First-principles data

The (100) surface plane of intermetallic RuCuAl<sub>4</sub> (P4/nmm, #129) (film 6.2 angstroms in thickness) was studied in WC, where its average DOS within approximately ±0.2 eV of the Fermi level equals 0.497 states/eV per atom. A two-dimensional (2D) nanosheet of molybdenum dioxydibromide (MoO<sub>2</sub>Br<sub>2</sub>) (Cc, #9) (2L) was studied in DFT (LDA), where its IP equals 6.8 eV. Within PBE+D3(BJ), intermetallic Cs<sub>2</sub>AgBi (Cmcm, #63) is found to have a theoretical bandgap of 0.9 eV. Within PET-OMAD-S (machine-learned potential), the (10-10) surface plane of hexagonal close-packed elemental ruthenium (film 4.6 angstroms in thickness) is found to have a specific surface energy of 3.1 J m-2. Within SCAN, a two-dimensional (2D) nanosheet of HfZr<sub>2</sub>TiS<sub>8</sub> (hafnium zirconium titanium sulfide) is found to have an E<sub>vac</sub> − E<sub>CBM</sub> of 5.5 eV. The (100) surface plane of ThCr2Si2-type BaPd<sub>2</sub>As<sub>2</sub> (film 4.5 angstroms in thickness) was studied in DFT (LDA), where its workfunction equals 3.4 eV. Ga<sub>2</sub>Al<sub>3</sub>NP<sub>4</sub> (Cm, #8) was studied in SevenNet-0 (machine-learned potential), where its lowest optical-branch frequency at the BZ center (negative for an imaginary mode) equals 86.76 cm⁻¹. CdSb-type zinc monoantimonide was studied in HSE06@PBE (remark: doubtful: the step to a band edge, which was taken from another method's bands, may not hold here), where its theoretical lowest direct bandgap equals 0.804 eV. A sheet of Sn2S3Se (Cm) (2 layers) was studied in DFT (LDA) (remark: doubtful), where its IP equals 6.3 eV. The Ge<sub>C</sub><sup>×</sup> defect in Sn<sub>3</sub>CGe<sub>2</sub> (P3m1, #156) (24-atom host supercell, chemical potentials taken from the elemental phases) was studied in DFT (r2SCAN), where its E<sub>form</sub> equals -2.7 eV. The Va<sub>Al</sub><sup>×</sup> defect in Ga<sub>2</sub>AlPAs<sub>2</sub> (I-4m2, #119) (30-atom supercell, +2% in-plane biaxial strain, (001)-oriented in the ordered crystal's frame, pure-element reservoirs) was studied in PET-OMat-S (machine-learned potential), where its E<sub>form</sub> equals 3.8 eV. The In<sub>Mg</sub> defect in spinel MgRh<sub>2</sub>O<sub>4</sub> (Fd-3m, #227) (1 in every 8 substituted) was studied in DFT (r2SCAN) (remark: doubtful), where its ΔE<sub>sub</sub> equals 3.6 eV. The (110) surface plane of 3C-carborundum (F-43m, #216) (9.3 Å film with H-terminated surfaces) was studied in DFT (PBE), where its surface energy referenced to the bulk and molecular H<sub>2</sub> equals -0.108 J m-2. The (100) surface plane of orthorhombic TiNiSi (film 9.2 angstroms in thickness) was studied in DFT (PBE), where its specific surface energy equals 2.7 J m-2. A neutral Ga vacancy in a sheet of GaS (36-atom cell) was studied in DFT (PBE) (remark: doubtful), where its workfunction equals 6.3 eV. Within DFT (PBEsol), the (110) surface of Heusler LiAg2Sn (Fm-3m) (6.9 Å film) is found to have a workfunction of 4.3 eV. The (10-10) surface plane of Hf<sub>2</sub>TiC<sub>3</sub> (hafnium titanium carbide) (P-3m1, #164) (film 5.6 angstroms in thickness) was studied in DFT (PBE), where its avg. NN distance r<sub>NN</sub> equals 2.080 angstrom, its slab thickness between the outermost nuclei equals 4.200 angstrom and its minimum atomic pair distance r<sub>min</sub> equals 1.996 angstrom. A two-dimensional (2D) nanosheet of ReWS<sub>4</sub> (rhenium tungsten sulfide) was studied in HSE06+D3(BJ)-ATM, where its theoretical bandgap equals 0.0 eV. The Ta<sub>Nb</sub> defect in Zr<sub>2</sub>NbC<sub>2</sub>N (P-3m1, #164) (1 in every 4 substituted) was studied in PET-OMAD-S (machine-learned potential), where its ΔE<sub>sub</sub> equals -0.2 eV. In experiments on bulk SiO2 (phase not stated), the band gap is 9.0 eV (300 K). Within HSE06@PBE, the (001) surface plane of low cristobalite (silicon(IV) oxide) (film 7.0 angstroms in thickness) is found to have a theoretical bandgap of 5.5 eV. Ge3C (R3m) was studied in DFT (PBE), where its a-axis lattice constant equals 3.664 angstrom and its cell parameter along the c axis equals 18.45 angstrom. The (010) surface of Li2ScBiS4 (C2/m) (7.6 Å film) was studied in DFT (PBE), where its theoretical bandgap equals 2.4 eV. Within DFT (r2SCAN), ZrPtSi2 (Pmn21) is found to have an average DOS within approximately ±0.2 eV of the Fermi level of 0.262 states/eV per atom. Within BLYP+D3(BJ), the Ga<sub>Cd</sub> defect in a sheet of cadmium diiodide (CdI<sub>2</sub>) (1 in every 12 substituted) is found to have a total spin moment per cell of 0.999 μ_B and a maximum local spin moment of 0.267 μ_B.